| compound | symmetry | method | remark | result | expt. |
|---|---|---|---|---|---|
| Ga4SiO8 | C2/m | HSE06 hybrid DFT | - | theoretical E_g (direct) 4.62 eV; density 5.31 g/cm³; signed distance to the hull of all other phases (positive above) 67 meV atom⁻¹ | - |
| Hg2CdTeSe2 | Cmc21, orthorhombic | HSE06 hybrid DFT | - | theoretical E_g (direct) 0.46 eV | - |
| LiNbO3-type MgTiO3 | R3c | HSE06 hybrid DFT | - | theoretical E_g (direct) 5.39 eV; density 3.94 g/cm³; signed distance to the hull of all other phases (positive above) 24 meV atom⁻¹ | MgTiO3 (R-3): density = 3.91 g/cm³ (single crystal, synthetic crystals, specific gravity); MgTiO3 (geikielite, R-3): band gap = 3.7 eV |
| DyTiSbO6 | P312, trigonal | HSE06 hybrid DFT | 4f levels left out | theoretical E_g (direct) 4.88 eV; theoretical electronic band gap E_g with SOC included 4.71 eV | - |
| Zn2TeO5 | C2/c, monoclinic | HSE06 hybrid DFT | - | theoretical E_g (direct) 3.27 eV | - |
| YMn2O5 | Pbam, orthorhombic | HSE06 hybrid DFT | - | theoretical E_g (direct) 3.07 eV; theoretical electronic band gap E_g with SOC included 3.02 eV | optical gap = 1.21 eV |
| scheelite SrWO4 | I41/a, tetragonal | HSE06 hybrid DFT | - | theoretical E_g (direct) 6.18 eV; theoretical electronic band gap E_g with SOC included 6.13 eV; density 6.27 g/cm³; signed distance to the hull of all other phases (positive above) -134 meV atom⁻¹ | density = 6.354 g/cm³ (scheelite) |
| YCrO3 | Pnma | HSE06 hybrid DFT | - | theoretical E_g (direct) 4.51 eV; theoretical electronic band gap E_g with SOC included 4.42 eV | - |